Calculated properties

At the rev-vdW-DF2 level, HfSeI (space group P4$_{2}$/mmc) shows a magnetization M of 0.0 Bohr magnetons per atom.
According to r²SCAN, YCo$_{2}$Ga$_{3}$ (space group P6/mmm) has a magnetization M of 0.0 Bohr magnetons per atom.
At the r²SCAN+rVV10 level, Pt$_{3}$Bi$_{4}$Te$_{2}$ (space group P31m) shows a magnetization M of 0.0 Bohr magnetons per atom.
At the GGA-PBEsol level, Pd$_{2}$CuCd (space group P4/mmm) shows a magnetization M of 0.0 Bohr magnetons per atom.